one Mo adatom on Si(110):H (one H on each surface Si) (surface reaction allowed) was studied in rev-vdW-DF2 (remark: the same calculation in r2SCAN+rVV10 missed its lab check; it reacts with the surface, and a lower structure may well be missing), where its energy gain on adsorption of an isolated atom, E(slab) + E(free atom) − E(adatom/slab) equals 3.69 eV.

Within RPBE, one Rh atom adsorbed on the (0001) face of Ru whose fcc hollows are saturated with H (surface reaction allowed) (remark: the same calculation in r2SCAN+rVV10 missed its lab check; it reacts with the surface, and a lower structure may well be missing) is found to have an energy gain on adsorption of an isolated atom, E(slab) + E(free atom) − E(adatom/slab) of 3.54 eV.